Calculated properties

According to MACE-MPA-0 (machine-learned potential), Ba2PtNiSb2 in P-6m2 has a Hill-averaged shear modulus G$_H$ of 21.42 GPa, a Young's modulus (Voigt–Reuss–Hill average) of 56.26 GPa, a C11 of 100.1 GPa, a C12 of 64.67 GPa, a C13 of 23.66 GPa and a C33 of 60.82 GPa.
At the PET-OMAD-S (machine-learned potential) level, In$_3$Ga$_2$BP$_6$ in P3m1, No. 156 shows a Hill-averaged shear modulus G$_H$ of 33.90 GPa, a Young's modulus (Voigt–Reuss–Hill average) of 88.25 GPa, a C11 of 114.1 GPa, a C12 of 52.53 GPa, a C13 of 44.05 GPa and a C33 of 163.3 GPa.
At the MACE-MPA-0 (machine-learned potential) level, UPt$_2$In in Fm$\bar{3}$m, No. 225 (remark: not the ground state) shows a Hill-averaged shear modulus G$_H$ of 30.19 GPa, a Young's modulus (Voigt–Reuss–Hill average) of 83.75 GPa, a C11 of 172.4 GPa, a C12 of 99.23 GPa, a C44 of 26.55 GPa and a polycrystalline Poisson's ratio ν (Hill average) of 0.387.
According to SevenNet-l3i5 (machine-learned potential), Mn3Co4Pb in P4/mmm (remark: doubtful: it relaxed to a cell whose proportions differ from the given one's by over 8%) has a Hill-averaged shear modulus G$_H$ of 54.90 GPa, a Young's modulus (Voigt–Reuss–Hill average) of 144.3 GPa, a C11 of 198.1 GPa, a C12 of 120.3 GPa, a C13 of 121.6 GPa and a C33 of 121.2 GPa.
At the r2SCAN level, Ca$_2$SeF$_2$ in P$\bar{3}$m1, No. 164 (on the lattice of Ca2SF2) shows a Hill-averaged shear modulus G$_H$ of 44.27 GPa, a Young's modulus (Voigt–Reuss–Hill average) of 113.4 GPa, a C11 of 128.7 GPa, a C12 of 52.85 GPa and a C13 of 65.35 GPa.
According to MACE-MPA-0 (machine-learned potential), SrNiMnGe$_2$ in I$\bar{4}$m2, No. 119 has a Hill-averaged shear modulus G$_H$ of 39.45 GPa, a Young's modulus (Voigt–Reuss–Hill average) of 99.09 GPa, a C11 of 122.5 GPa, a C12 of 19.72 GPa, a C13 of 56.20 GPa and a C33 of 102.1 GPa.
According to SevenNet-0 (machine-learned potential), BaHSeI in P6$_3$mc, No. 186 has a Hill-averaged shear modulus G$_H$ of 3.00 GPa, a Young's modulus (Voigt–Reuss–Hill average) of 8.43 GPa, a C11 of 22.34 GPa, a C12 of 15.67 GPa, a C13 of 10.90 GPa and a C33 of 18.63 GPa.
At the MEAM (force field) level, Mn$_5$Fe$_2$Co$_3$ in P4/mmm, No. 123 shows a Hill-averaged shear modulus G$_H$ of 48.69 GPa, a Young's modulus (Voigt–Reuss–Hill average) of 133.2 GPa, a C11 of 185.5 GPa, a C12 of 165.1 GPa, a C13 of 149.8 GPa and a C33 of 216.3 GPa.
At the MACE-MPA-0 (machine-learned potential) level, RuCo$_3$CuAl$_3$ in P4mm, No. 99 shows a Hill-averaged shear modulus G$_H$ of 85.78 GPa, a Young's modulus (Voigt–Reuss–Hill average) of 222.0 GPa, a C11 of 245.6 GPa, a C12 of 157.6 GPa, a C13 of 133.2 GPa and a C33 of 279.2 GPa.
According to PET-MAD-S 1.6 (machine-learned potential), GaAl2B2As5 in R3m has a Hill-averaged shear modulus G$_H$ of 57.31 GPa, a Young's modulus (Voigt–Reuss–Hill average) of 140.5 GPa, a C11 of 159.9 GPa, a C12 of 43.46 GPa, a C13 of 39.77 GPa and a C33 of 208.1 GPa.
According to MACE-MPA-0 (machine-learned potential), TaRh$_3$Co$_3$Al in Amm2, No. 38 has a Hill-averaged shear modulus G$_H$ of 66.89 GPa, a Young's modulus (Voigt–Reuss–Hill average) of 181.7 GPa, a polycrystalline Poisson's ratio ν (Hill average) of 0.358, a polycrystalline longitudinal sound velocity of 5.299 km s⁻¹, a transverse sound velocity v$_t$ of the polycrystalline aggregate of 2.493 km s⁻¹ and a Debye temperature from elastic constants of 352.0 K.
According to PET-OMat-S (machine-learned potential), SnSi$_3$C$_2$Ge$_2$ in Cm, No. 8 has a Hill-averaged shear modulus G$_H$ of 27.21 GPa, a Young's modulus (Voigt–Reuss–Hill average) of 73.73 GPa, a polycrystalline Poisson's ratio ν (Hill average) of 0.355, a polycrystalline longitudinal sound velocity of 5.075 km s⁻¹, a transverse sound velocity v$_t$ of the polycrystalline aggregate of 2.408 km s⁻¹ and a Debye temperature from elastic constants of 317.1 K.
At the PET-OMat-S (machine-learned potential) level, SrLaFeSnO$_6$ in Pc, No. 7 (remark: not the ground state) shows a Hill-averaged shear modulus G$_H$ of 70.82 GPa, a Young's modulus (Voigt–Reuss–Hill average) of 183.4 GPa, a polycrystalline Poisson's ratio ν (Hill average) of 0.295, a polycrystalline longitudinal sound velocity of 6.234 km s⁻¹, a transverse sound velocity v$_t$ of the polycrystalline aggregate of 3.363 km s⁻¹ and a Debye temperature from elastic constants of 473.1 K.
According to PET-OMat-S (machine-learned potential), Ag$_4$Pt$_4$Bi in I4/mmm, No. 139 has a Hill-averaged shear modulus G$_H$ of 31.06 GPa, a Young's modulus (Voigt–Reuss–Hill average) of 86.06 GPa, a C11 of 172.2 GPa, a C12 of 100.5 GPa, a C13 of 104.9 GPa and a C33 of 160.1 GPa.
According to PET-OMat-S (machine-learned potential), FePd6Pt in P4/mmm has a Hill-averaged shear modulus G$_H$ of 58.57 GPa, a Young's modulus (Voigt–Reuss–Hill average) of 154.0 GPa, a C11 of 181.8 GPa, a C12 of 121.8 GPa, a C13 of 113.6 GPa and a C33 of 188.0 GPa.
At the PBEsol level, AlB$_2$P$_2$Sb in P3m1, No. 156 shows a Hill-averaged shear modulus G$_H$ of 74.22 GPa, a Young's modulus (Voigt–Reuss–Hill average) of 180.9 GPa, a C11 of 207.2 GPa, a C12 of 52.17 GPa and a C13 of 47.48 GPa.
According to MACE-MPA-0 (machine-learned potential), CrVAl in I4mm, No. 107 has a Hill-averaged shear modulus G$_H$ of 91.14 GPa, a Young's modulus (Voigt–Reuss–Hill average) of 229.7 GPa, a C11 of 268.2 GPa, a C12 of 109.9 GPa, a C13 of 104.7 GPa and a C33 of 261.7 GPa.
According to PET-OMAD-S (machine-learned potential), Sc$_8$Ge$_2$N$_2$Se$_3$S in C2/m, No. 12 has a Hill-averaged shear modulus G$_H$ of 67.20 GPa, a Young's modulus (Voigt–Reuss–Hill average) of 164.8 GPa, a polycrystalline Poisson's ratio ν (Hill average) of 0.226, a polycrystalline longitudinal sound velocity of 6.288 km s⁻¹, a transverse sound velocity v$_t$ of the polycrystalline aggregate of 3.741 km s⁻¹ and a Debye temperature from elastic constants of 476.5 K.
At the MACE-MPA-0 (machine-learned potential) level, MnCo$_2$Zn in R$\bar{3}$m, No. 166 (remark: not the ground state) shows a Hill-averaged shear modulus G$_H$ of 69.40 GPa, a Young's modulus (Voigt–Reuss–Hill average) of 181.8 GPa, a maximum phonon frequency at Γ (simulation cell) of 251.7 1/cm, a polycrystalline Poisson's ratio ν (Hill average) of 0.310, a polycrystalline longitudinal sound velocity of 5.494 km s⁻¹ and a transverse sound velocity v$_t$ of the polycrystalline aggregate of 2.884 km s⁻¹.
At the MACE-MPA-0 (machine-learned potential) level, CuAgNiSn$_2$ in P3m1, No. 156 shows a Hill-averaged shear modulus G$_H$ of 22.85 GPa, a Young's modulus (Voigt–Reuss–Hill average) of 62.78 GPa, a C11 of 113.6 GPa, a C12 of 82.79 GPa, a C13 of 54.06 GPa and a C33 of 135.4 GPa.
At the AM05 level, MgCdTe$_2$ in P$\bar{4}$m2, No. 115 shows a Hill-averaged shear modulus G$_H$ of 13.30 GPa, a Young's modulus (Voigt–Reuss–Hill average) of 35.61 GPa, a C11 of 58.46 GPa, a C12 of 21.21 GPa and a C13 of 30.98 GPa.
At the PET-OMat-S (machine-learned potential) level, PdPbS in Pca2$_1$, No. 29 shows a Hill-averaged shear modulus G$_H$ of 21.15 GPa, a Young's modulus (Voigt–Reuss–Hill average) of 58.22 GPa, a polycrystalline Poisson's ratio ν (Hill average) of 0.376, a polycrystalline longitudinal sound velocity of 3.445 km s⁻¹, a transverse sound velocity v$_t$ of the polycrystalline aggregate of 1.534 km s⁻¹ and a Debye temperature from elastic constants of 185.9 K.
At the EAM (force field) level, FeNi$_4$Cu$_2$ in C2/m, No. 12 shows a Hill-averaged shear modulus G$_H$ of 69.38 GPa, a Young's modulus (Voigt–Reuss–Hill average) of 179.1 GPa, a polycrystalline Poisson's ratio ν (Hill average) of 0.291, a polycrystalline longitudinal sound velocity of 5.173 km s⁻¹, a transverse sound velocity v$_t$ of the polycrystalline aggregate of 2.810 km s⁻¹ and a Debye temperature from elastic constants of 416.2 K.
According to PET-OMAD-S (machine-learned potential), Cd$_6$Se$_5$Te in P$\bar{3}$m1, No. 164 has a Hill-averaged shear modulus G$_H$ of 27.51 GPa, a Young's modulus (Voigt–Reuss–Hill average) of 72.04 GPa, a C11 of 96.84 GPa, a C12 of 41.54 GPa, a C13 of 49.14 GPa and a C33 of 92.69 GPa.
At the PET-OMat-S (machine-learned potential) level, NaTiS$_2$ (sodium titanium disulfide) in P$\bar{3}$m1, No. 164 shows a Hill-averaged shear modulus G$_H$ of 35.16 GPa, a Young's modulus (Voigt–Reuss–Hill average) of 86.64 GPa, a C11 of 99.60 GPa, a C12 of 22.59 GPa, a C13 of 32.51 GPa and a C33 of 112.9 GPa.
At the MACE-MPA-0 (machine-learned potential) level, Li$_3$WO$_3$H$_3$ in R3, No. 146 shows a Hill-averaged shear modulus G$_H$ of 20.65 GPa, a Young's modulus (Voigt–Reuss–Hill average) of 54.61 GPa, a C11 of 108.2 GPa, a C12 of 38.78 GPa, a C13 of 24.13 GPa and a C33 of 79.37 GPa.
At the MACE-MPA-0 (machine-learned potential) level, CuHgTlTe3 in Cm (on the lattice of CuHgInTe3) shows a Hill-averaged shear modulus G$_H$ of 11.94 GPa, a Young's modulus (Voigt–Reuss–Hill average) of 32.59 GPa, a polycrystalline Poisson's ratio ν (Hill average) of 0.364, a polycrystalline longitudinal sound velocity of 2.808 km s⁻¹, a transverse sound velocity v$_t$ of the polycrystalline aggregate of 1.297 km s⁻¹ and a Debye temperature from elastic constants of 135.3 K.
At the PBEsol level, NiPbBr$_6$ in R$\bar{3}$, No. 148 shows a Hill-averaged shear modulus G$_H$ of 10.53 GPa, a Young's modulus (Voigt–Reuss–Hill average) of 28.27 GPa, a C11 of 42.79 GPa, a C12 of 21.06 GPa, a C13 of 23.71 GPa and a C33 of 48.05 GPa.
According to SevenNet-l3i5 (machine-learned potential), rhombohedral Ba2AsBr in R-3m has a Hill-averaged shear modulus G$_H$ of 8.42 GPa, a Young's modulus (Voigt–Reuss–Hill average) of 21.81 GPa, a C11 of 49.63 GPa, a C12 of 18.17 GPa, a C13 of 16.61 GPa and a C33 of 12.67 GPa.
At the PET-OMAD-S (machine-learned potential) level, Ga$_2$Al$_3$N$_4$P in I$\bar{4}$m2, No. 119 shows a Hill-averaged shear modulus G$_H$ of 78.07 GPa, a Young's modulus (Voigt–Reuss–Hill average) of 201.4 GPa, a C11 of 258.5 GPa, a C12 of 96.11 GPa, a C13 of 131.3 GPa and a C33 of 205.7 GPa.
According to PET-OMat-S (machine-learned potential), Rb2NiBr5 in I4mm has a Hill-averaged shear modulus G$_H$ of 4.85 GPa, a Young's modulus (Voigt–Reuss–Hill average) of 12.64 GPa, a C11 of 16.68 GPa, a C12 of 7.79 GPa, a C13 of 8.31 GPa and a C33 of 13.73 GPa.
At the PET-MAD-S 1.6 (machine-learned potential) level, Ag8Pb in I4/mmm shows a Hill-averaged shear modulus G$_H$ of 20.27 GPa, a Young's modulus (Voigt–Reuss–Hill average) of 55.86 GPa, a C11 of 109.9 GPa, a C12 of 48.12 GPa, a C13 of 68.56 GPa and a C33 of 95.67 GPa.